Computed values

When Cu16Hg7ReS8Si8Te24 (Cm, No. 8) is calculated with r²SCAN+rVV10, the bulk modulus is 61 GPa. We ran HSE06 on stannite-type copper zinc tin selenide and found that its calculated least direct gap is 0.61 eV and its calculated band gap with spin-orbit coupling is 0.53 eV. Experiment gives Cu2ZnSnSe4 (I-4) a band gap of 1.05 eV (single crystal, electrolyte electroreflectance). Experiment gives Cu2ZnSnSe4 (kesterite) a band gap of 1.0 eV (direct). We ran r2SCAN on Al8Sr3 (Immm, No. 71) and found that its volume is 25 Å³/atom. When the (101) surface of MgGa(HAsO4)(AsO4)·2H2O (P21) is calculated with r²SCAN+rVV10 (remark: perhaps lowered by a distortion), the surface energy is 0.9 J/m2. When Rb2(SeH)I (P21/m) is calculated with r²SCAN+rVV10, the calculated least direct gap is 3.52 eV. We ran band alignment in G0W0 (on r²SCAN's bands) on the (10-10) Cl6Nd3O4Ta surface (P6_3/m, No. 176) (remark: 4f levels left out) and found that its ionisation energy by G0W0 is 10.25 eV and its electron affinity by G0W0 at the most stable face is 3.96 eV. When interstitial Cu (Cu(i)) in wolframite-type gallium orthotantalate is calculated with the study of a defect (r²SCAN, against HSE06's band edges, with one trapped carrier's self-interaction removed), the defect's formation energy in mid-gap, under the growth that favours it is 2.10 eV and the mid-gap cost of interstitial Cu from its element is 2.10 eV. When the (10-2) α-B2CuO6Sr2 surface is calculated with r²SCAN+U (remark: perhaps lowered by a distortion), the surface energy is 0.8 J/m2. When Se3SnTi (Pnma, No. 62) is calculated with r²SCAN+rVV10, the energy of formation is -1.0 eV/atom. When Cs2GeSb4Zn3 (C222, No. 21) is calculated with r2SCAN, the volume is 32 Å³/atom. When Y2Co3Si5 (C2/c) is calculated with r2SCAN, the volume is 15 Å³/atom. When the (100) Cd5In2Te8 surface (I-4m2, No. 119) is calculated with r²SCAN+rVV10, the surface energy is 0.4 J/m2.